DFT results

Crystal, Space group, Case, Functional, Result
"HfO2: the (−111) surface of monoclinic HfO2 with 3 O and 2 H added, structure 0c3a89", -, -, PBEsol, ΔE vs. initial structure -0.43 eV
BSe, "P6_3mc, no. 186", -, r²SCAN+rVV10, magnetic moment 0.00 μB/atom
ScAlCO, "P6_3mc, no. 186", -, HSE06, theoretical direct band gap 3.46 eV
MoS3Cl, C2, (001) surface, r²SCAN+D4, ionization potential 5.53 eV